At the GGA-PBEsol level, the (010) face of Rb4Hg2O [C2/m] (8.5 Å slab) (remark: doubtful: the cells may differ in a second way, such as a distortion that only some of them made, so their differences needn't come from the stated change) shows an E_vac − E_CBM of 1.77 eV. According to r²SCAN, the (11-20) surface of CdGaSbTe [R3m] (6.6 Å film) has an E_vac − E_CBM of 4.37 eV. According to HSE, the (10-10) face of Pb2SnS2Se [P-3m1] (10.9 Å slab) has an E_vac − E_CBM of 3.84 eV. According to GGA-PBEsol, the (101) face of ScCuOS [P4/nmm] (9.9 Å slab) has an E_vac − E_CBM of 3.24 eV. At the DFT-LDA level, the (100) face of In3Ga2As3Sb2 [Imm2] (8.6 Å slab) shows an E_vac − E_CBM of 4.17 eV. According to r²SCAN+rVV10, a free-standing 2D crystal of ScSb5Se6Te3 [Cm] (2L) (remark: doubtful) has an E_vac − E_CBM of 3.80 eV. At the r²SCAN+SOC level, the (110) face of In2PBi [I-42d] (4.5 Å slab) shows an E_vac − E_CBM of 3.60 eV. According to r²SCAN, the (010) face of Sr2SiO4 [Fddd] (7.6 Å slab) has an E_vac − E_CBM of 2.40 eV. According to mBEEF, the (100) face of Cu2Ge3O8 [C2/m] (14.4 Å slab) (remark: not the ground state) has an E_vac − E_CBM of 5.85 eV. At the BEEF-vdW level, the (100) face of InGa4AsSb4 [Imm2] (4.3 Å slab) shows an E_vac − E_CBM of 4.01 eV. At the HISS level, a sheet of InGeS3 shows an E_vac − E_CBM of 4.42 eV. At the PBE0@PBE level, a free-standing 2D crystal of 2H-CdI2 (4L) shows an E_vac − E_CBM of 3.29 eV. According to r²SCAN, the (110) face of zinc-blende BeO (10.8 Å slab) has an E_vac − E_CBM of 1.00 eV. As measured, BeO (P63mc) has an electron affinity of 1.5 eV. At the r²SCAN+rVV10 level, the (010) face of cotunnite HfO2 (6.6 Å slab) (remark: doubtful) shows an E_vac − E_CBM of 3.01 eV. Experiment gives HfO2 (phase not stated) an electron affinity of 2.7 eV. According to mTASK, a free-standing 2D crystal of 4H-CdBr2 (4L) has an E_vac − E_CBM of 2.66 eV. According to HISS, As substituting for P in a sheet of NaAlP2Se6 (12.5% As) has an E_vac − E_CBM of 3.60 eV. According to r²SCAN+D3(BJ)-ATM+SOC, the (100) surface of In2PSb [C2] (10.9 Å film) has an E_vac − E_CBM of 3.99 eV. According to GGA-PBEsol, the (110) face of Ba2HoNbO6 [Fm-3m] (5.9 Å slab) has an E_vac − E_CBM of 3.76 eV. At the HISS level, the (100) face of UNCl [P4/nmm] (3.8 Å slab) (remark: doubtful) shows an E_vac − E_CBM of 2.61 eV. At the GAM level, the (100) face of CdZn2Te3 [Cmc2_1] (19.7 Å slab) shows an E_vac − E_CBM of 3.69 eV. According to HSE12s, the (100) surface of PbTi2O5 [Pmmn] (9.3 Å film) has an E_vac − E_CBM of 2.07 eV. According to GGA-PBEsol, the (010) face of MgCdTe2 [C2/m] (8.4 Å slab) has an E_vac − E_CBM of 4.65 eV. According to MS0, the (11-20) face of HfTeH2 [R3m] (5.3 Å slab) has an E_vac − E_CBM of 4.04 eV. According to HSE, a film with its surfaces parallel to the (110) planes of SrCaSn (about 11 Å thick, with magnesium in place of the outermost calcium) has an E_vac − E_CBM of 2.85 eV. At the HISS level, the (010) face of blossite (Cu2V2O7) (10.2 Å slab) (remark: not the ground state) shows an E_vac − E_CBM of 4.95 eV. According to r²SCAN, the (010) surface of Sc2V2O7 [C2/m] (13.3 Å film) has an E_vac − E_CBM of 3.34 eV. According to HSE, the (010) surface of GaAlN2 [Pna21] (12.6 Å film) has an E_vac − E_CBM of 2.77 eV. According to optB88-vdW, a (11-20) film of Y2CF2 (about 7 Å thick (on the ordered crystal's own axes)) has an E_vac − E_CBM of 2.18 eV. According to r²SCAN+D3(BJ), a free-standing 2D crystal of CaPS3 [R-3] (1 monolayer) has an E_vac − E_CBM of 3.89 eV. According to PBEsol+D3, the (100) face of matlockite-type BaFI (4.6 Å slab) has an E_vac − E_CBM of 1.38 eV. According to LDA+U, the (110) face of Ti2FePtSb2 [I-42d] (8.5 Å slab) has an E_vac − E_CBM of 4.41 eV. At the HSE06+D3 level, a sheet of Li2PdBr6 [P-31m] (4 layers) shows an E_vac − E_CBM of 5.64 eV.